ordered Zn0.5Hg0.5Se0.5Te0.5 [Pmm2, #25]
functional: DFT (PBE)
remark: without LO-TO splitting
highest zone-center phonon frequency: 172 cm-1

Sn2ZnTe3 [P-3m1]
functional: DFT (PBE)
formation energy: -0.22 eV/atom

ordered Ba0.5Sr0.5RuO3 [Imm2, #44], +2.25% shear strain between [001] and [100]
functional: DFT (PBE)
density of states within about 0.2 eV of the Fermi level: 0.394 states/eV per atom
spin polarisation near the Fermi level: -39.43 %
largest spin moment on one atom: 1.329 μB
energy relative to the unstrained cell: 1.075 meV/atom
shear stress: 1.296 GPa

MnCoB2 [I-4m2, #119]
functional: DFT (PBEsol)
density of states within about 0.2 eV of the Fermi level: 0.622 states/eV per atom
spin polarisation near the Fermi level: 35.66 %
largest spin moment on one atom: 1.416 μB

ordered VS0.5Se1.5, sheet
functional: DFT (PBE)
remark: doubtful
work function: 5.37 eV

platinum(II) sulfide [P4_2/mmc, #131], +0.5% biaxial strain in the (100) plane
functional: DFT (PBEsol)
theoretical band gap: 0.38 eV
observed: PtS (tetragonal, B17, P42/mmc): band gap 0.64 eV (polycrystal, thermal gap, p-type)

Hf2ZrMoN4 [P4mm, #99], on the lattice of Hf2TiMoN4
functional: DFT (PBE)
mean distance to the nearest neighbour: 2.168 Å
mean distance from the Zr site to its 6 nearest neighbours: 2.229 Å

SrCaRu2O6 [Amm2]
functional: DFT (PBEsol)
lattice constant a: 7.308 Å
lattice constant b: 3.181 Å
lattice constant c: 9.815 Å
density: 6.199 g/cm³
mean distance to the nearest neighbour: 2.067 Å
shortest distance from O to its first shell of neighbours: 1.933 Å